DFT results

O vacancy with added N near the amorphous HfO2/amorphous SiO2 interface (model 2), 1.0 Å into the amorphous HfO2 from interface 1 by r2SCAN (remark: one site in one model; shallow levels aren't counted; includes a wider rearrangement of the stack; a more oxidized form may be more stable) → stable charge with the Fermi level at the VBM of amorphous HfO2 5 e, stable charge with the Fermi level at the CBM of amorphous HfO2 -1 e
near-interfacial O_i defect in an a-HfO2/a-Al2O3 stack, 3.1 Å into the amorphous HfO2 from interface 1, bonded to 2 Hf + 1 O at charge +2, bonded to 3 Hf at charge -2 by HISS (remark: one site in one model; shallow levels aren't counted; includes a wider rearrangement of the stack; the defect moves or rebonds away from this site) → stable charge with the Fermi level at the VBM of amorphous HfO2 2 e, stable charge with the Fermi level at the CBM of amorphous HfO2 -2 e